DFT results

With DFT-PBEsol, we obtain for the fcc Cu Σ7(111) twist GB with a solute H atom (one solute per 1.16 nm² of boundary area) (remark: the same calculation in r2SCAN missed its lab check) an impurity segregation energy at the preferred site with respect to an interstitial position in bulk Cu (negative = exothermic) of -0.16 eV.
Calculations on Zn on Ga's site next to Zn on Ga's site in β-Ga2O3 [C2/m] (in its lowest form at each charge) with DFT-HSE06 (remark: the pair may not be bound; not checked against measurements) yield a lowest principal value of the force dipole tensor at defect charge q = -2, Fermi level at the top of the valence band (positive when it dilates the crystal) of 6.2 eV, an intermediate principal value of the force dipole tensor (elastic dipole, positive for dilation of the crystal) in the -2 charge state, E_F at the valence band top of 7.0 eV and a largest elastic dipole eigenvalue at charge -2, Fermi energy at the valence-band maximum (positive if the lattice expands) of 9.0 eV.